Computed values

crystal & space group & system & functional & computed E$_{g}$ [eV] & measured \\
\hline
cubic Laves phase HfMo$_{2}$ & - & - & PBE & 0.00 & HfMo2 (hP24 (Ni2Mn type), P63/mmc): band gap = 0 eV (a metal, no gap) \\
cubic LaPbAlNbO$_{6}$ & F$\bar{4}$3m & at p = 10 GPa & PBE & 0.00 & - \\
cubic antiperovskite Sr$_{3}$SnO & - & -3% uniaxial deformation along [110] & PBE+D3(BJ) & 0.00 & - \\
trigonal Mg$_{2}$SiO$_{4}$ & P$\bar{3}$m1 & biaxially strained by +1.5% in the (10$\bar{1}$0) plane & PBEsol & 4.52 & unstrained Mg2SiO4 (forsterite, Pnma): band gap = 8.7 eV (300 K, normal-incidence specular reflectance) \\
trigonal InGa$_{3}$N$_{3}$As & P3m1 & +2.4% uniaxial deformation along [0001] & LDA & 0.00 & - \\
rhombohedral Cu$_{3}$TeS$_{3}$Cl & R3m & biaxially strained by +1.6% in the (0001) plane & HSE06 & 1.48 & - \\
double perovskite MgBa$_{2}$TeO$_{6}$ & - & lattice fixed to that of MgPb$_{2}$TeO$_{6}$ & PBE & 2.18 & - \\
SrPbPBr & - & two-dimensional structure & PBEsol & 1.35 & - \\
monoclinic SiSe$_{2}$ & C2 & biaxially strained by +1% in the (001) plane & HSE06@PBE & 2.27 & unstrained SiSe2 (phase not stated): band gap = 2.4 eV \\
cubic NaNbF$_{3}$ (sodium niobium fluoride) & Pm$\bar{3}$m & at p = 12 GPa & PBEsol & 0.00 & - \\
tetragonal TaNbO$_{5}$ (tantalum niobium oxide) & I4mm & - & PBEsol & 1.29 & - \\
rhombohedral MoSeTe & R3m & biaxially strained by -1.2% in the (0001) plane & HSE06@PBE & 0.99 & - \\
rhombohedral intermetallic AuPd$_{4}$ & R$\bar{3}$m & - & SCAN & 0.00 & - \\
cubic PbZrO$_{3}$ (lead zirconium oxide) & Pm$\bar{3}$m & at p = 5 GPa & LDA & 2.36 & - \\
Ge3N4 & I-43d & - & HSE06@PBE & 3.34 & - \\
rhombohedral ScCl$_{3}$ (scandium chloride) & R$\bar{3}$ & - & r2SCAN & 3.99 & - \\
cubic Na$_{2}$YAuCl$_{6}$ (sodium yttrium gold chloride) & Fm$\bar{3}$m & - & GW (G0W0@PBEsol) & 3.64 & - \\
cubic LaFeO$_{3}$ (lanthanum iron oxide) & Pm$\bar{3}$m & lattice fixed to that of LaAlO$_{3}$ & LDA & 0.00 & - \\
monoclinic CoNiGeSi & P2$_{1}$ & biaxially strained by +1.6% in the (001) plane & WC & 0.00 & - \\
orthorhombic NaIO$_{2}$H$_{2}$ & Cmcm & - & LAK & 2.99 & - \\
monoclinic SbAl$_{3}$PAs$_{3}$ & Pm & - & PBEsol+D3(BJ) & 0.00 & - \\
monoclinic Ta$_{2}$Nb$_{2}$V$_{2}$C$_{5}$N & Pm & biaxially strained by +1% in the (001) plane & LDA & 0.00 & - \\
ZnPbSSe & P3m1 & - & LDA & 0.68 & - \\
W$_{2}$MoS$_{6}$ (tungsten molybdenum sulfide) & - & two-dimensional structure & r2SCAN & 1.99 & - \\